Calculated properties

At the ωB97M-V/SMD//B3LYP-D4 level, NH4⁺-assisted cleavage by F⁻ of the Si–Ge bond in a Si(OH)3-GeH3 cluster representing SiGe in water (associative mechanism, 3 additional explicit waters, preformed etchant complex at 1 mol/L) (remark: this method missed its lab check) shows a G(product complex) − G(separated reactants) at 25 °C of -77.9 kJ/mol.

According to PBE0-D3(BJ)/SMD//B3LYP-D4, the aqueous cleavage of the Si-P bond of Si(OH)3-PH2 (a cluster model of phosphorus-doped silicon) by F⁻ (3 additional explicit water molecules, 1 M etchant, associative mechanism) (remark: this method missed its lab check) has a G(product complex) − G(separated reactants) at 25 °C of -43.4 kJ/mol.

At the LC-ωPBE-D3(BJ)/SMD//B3LYP-D4 level, the aqueous cleavage of the Si-F bond of Si(OH)3-F by water (helped by F⁻) (3 additional explicit water molecules, 1 M etchant, associative mechanism) (remark: this method missed its lab check) shows a G(product complex) − G(separated reactants) at 25 °C of 7.5 kJ/mol.

According to ωB97M-V/SMD//B3LYP-D4, the wet-etch step in which aqueous HF2⁻ breaks the Ti-O bond of the TiO2 cluster model Ti(OH)3-OTi(OH)3 (1 more explicit water molecule(s), etchant 1 M, mechanism in which the metal first takes up the new group) (remark: this method missed its lab check; includes the metal's uptake of water; the metal may hold too few waters; with so few waters the separated reactants lie too high, so the etchant seems too reactive; forms with a further bridge, which can be much lower, were left out) has a G(product complex) − G(separated reactants) at 25 °C of -31.6 kJ/mol.

At the ωB97M-V/C-PCM//B3LYP-D4 level, the aqueous cleavage of the Si-O bond of Si(OSi(OH)3)2F-OSi(OH)3 (a cluster model of SiO2) by water (helped by H3PO4) (3 additional explicit water molecules, 1 M etchant, associative mechanism) (remark: this method missed its lab check) shows a G(product complex) − G(separated reactants) at 25 °C of 35.4 kJ/mol.

At the r²SCAN-D4/SMD//B3LYP-D4 level, Si-C cleavage by HF2⁻(aq) in SiF3-CH2Si(OH)3 (cluster model for SiC or SiCO) (3 additional explicit water molecules, 1 M etchant, associative mechanism) (remark: this method missed its lab check) shows a G(product complex) − G(separated reactants) at 25 °C of -143.5 kJ/mol.

According to r²SCAN-D4/SMD//B3LYP-D4, the silicon nitride wet-etch step in which H2O cleaves the Si-N bond of the model cluster Si(OH)3-NHSiH3 in aqueous solution (extra explicit H2O: 4, medium: pure water, mechanism: associative) (remark: this method missed its lab check) has a G(product complex) − G(separated reactants) at 25 °C of -27.1 kJ/mol.

According to PBE0-D3(BJ)/SMD//B3LYP-D4, cleavage of the Si–O bond in Si(OH)F2-OH by HF in combination with HCl, in aqueous solution (associative mechanism, 3 additional explicit waters, preformed etchant complex at 1 mol/L) (remark: this method missed its lab check) has a G(product complex) − G(separated reactants) at 25 °C of 3.5 kJ/mol.

At the PBE0-D3(BJ)/SMD//B3LYP-D4 level, hydrolytic cleavage of the germanium–oxygen bond of the GeO2 model compound Ge(OH)3-OGe(OH)3 by H3O⁺ in aqueous acid (1 extra explicit H2O, 1 M etchant, associative mechanism) (remark: this method missed its lab check; with so few waters the separated reactants lie too high, so the etchant seems too reactive) shows a G(product complex) − G(separated reactants) at 25 °C of 21.3 kJ/mol.

At the LC-ωPBE-D3(BJ)/SMD//B3LYP-D4 level, the aqueous reaction of water with the SiO2 model cluster Si(OH)F2-OSiH3 that breaks the Si–O bond (extra explicit H2O: 6, medium: pure water, mechanism: associative) (remark: this method missed its lab check) shows a G(product complex) − G(separated reactants) at 25 °C of 17.4 kJ/mol.

According to DLPNO-CCSD(T)/CBS//B3LYP-D4 plus ωB97M-V/SMD solvation, the rupture of the Si–H bond in Si(OH)3-H by hydrolysis in aqueous medium with NH3 as promoter (3 additional explicit water molecules, 1 M etchant, associative mechanism) (remark: this method missed its lab check) has a G(product complex) − G(separated reactants) at 25 °C of -54.8 kJ/mol.

At the PBE0-D3(BJ)/SMD//B3LYP-D4 level, the aqueous cleavage of the In-N bond of InCl2(H2O)-NH2 (a cluster model of InN) by OH⁻ (3 further explicit waters, etchant at 1 mol/L, hydrolysis) (remark: this method missed its lab check; includes the metal's uptake of water; the metal may hold too few waters) shows a G(product complex) − G(separated reactants) at 25 °C of -11.4 kJ/mol.